Calculated properties

When a SrScAgTe3(100) slab in P21/m, No. 11 (16.2 Å thin film) is calculated with AM05, the ionization energy is 4.99 eV. When a sheet of Ga2TeSe in C2/m (2 layers) is calculated with MS0, the ionization energy is 5.35 eV. When the (110) surface of AuSnInSe3 in Cmcm (11.5 Å film) is calculated with GGA-PBEsol, the ionization energy is 5.17 eV. When an YHOSe(100) slab in P21/m, No. 11 (5.1 Å thin film) is calculated with GGA-PBEsol, the ionization energy is 5.37 eV. When a BaPo(110) slab in Fm-3m, No. 225 (5.0 Å thin film) is calculated with r²SCAN, the ionization energy is 4.49 eV. We ran HISS+SOC on a freestanding sheet of GaSBr in Pmn21, No. 31 (1L) and found that its ionization energy is 7.95 eV. We ran r²SCAN on a Tl3ClBr2(100) slab in Immm, No. 71 (11.5 Å thin film) and found that its ionization energy is 5.49 eV. We ran HISS+SOC on the (100) surface of Ca2PtO4 in Pbam (11.4 Å film) and found that its ionization energy is 5.75 eV. We ran r²SCAN on a MgNiO3(100) slab in Pnma, No. 62 (10.2 Å thin film) and found that its ionization energy is 6.56 eV. When a Rb2SbF5(001) slab in Cmcm, No. 63 (10.2 Å thin film) is calculated with HSE, the ionization energy is 6.60 eV. We ran rVV10 on a sheet of In2Te5 in C2/m (3 layers) and found that its ionization energy is 5.06 eV. We ran TASK on the (010) surface of K2HgCl4 in C2/m (8.3 Å film) and found that its ionization energy is 6.76 eV.